Simulation summary

| compound | space group | case | theory | remark | result |
|---|---|---|---|---|---|
| TaMoSe4 (tantalum molybdenum selenide) | P-6m2 | - | LDA | - | density of states within about 0.4 eV of the Fermi level 0.371 states/eV per atom |
| Hf2ZrC3 | P-3m1 | neutral C interstitial, 24-atom cell | r²SCAN+SOC | - | density of states within about 0.4 eV of the Fermi level 0.150 states/eV per atom |
| Fe3Pt2Pd3Ni4 | P2/m | - | LDA | - | density of states within about 0.4 eV of the Fermi level 0.960 states/eV per atom; spin polarisation near the Fermi level -52.34 %; largest spin moment on one atom 3.055 μB |
| Ge4SnC3 | P3m1 | - | AM05 | - | density of states within about 0.4 eV of the Fermi level 0.174 states/eV per atom |
| TiSSe | P-3m1 | neutral titanium vacancy (next to 6 S), 24-atom simulation cell | LDA | - | density of states within about 0.4 eV of the Fermi level 0.467 states/eV per atom |
| Mo3ReS6Se2 | Cm | - | r²SCAN+D3(BJ) | - | density of states within about 0.4 eV of the Fermi level 0.247 states/eV per atom |
| Ni3Fe | I4/mmm | neutral Ni vacancy (site 2 of 2), 32-atom cell | vdW-DF-cx | - | density of states within about 0.4 eV of the Fermi level 1.041 states/eV per atom; spin polarisation near the Fermi level -53.13 %; largest spin moment on one atom 2.793 μB |
| VMoNi4 | C2/m | - | revPBE | - | density of states within about 0.4 eV of the Fermi level 0.828 states/eV per atom |
| NbSiC2 | P6_3mc | neutral native niobium interstitial, 32-atom simulation cell | GGA-PBE | - | density of states within about 0.4 eV of the Fermi level 0.305 states/eV per atom |
| MgSn2O3 | Cmme | - | PBE+D3(BJ) | - | density of states within about 0.4 eV of the Fermi level 0.054 states/eV per atom |
| rock-salt InN | Fm-3m | - | LDA | doubtful: the average over energy may be far from the value at the Fermi level itself, and can even change the other way | density of states within about 0.4 eV of the Fermi level 0.191 states/eV per atom |
| NbTi3O8 (niobium titanium oxide) | Cmmm | - | GGA-PBEsol | - | density of states within about 0.4 eV of the Fermi level 0.482 states/eV per atom |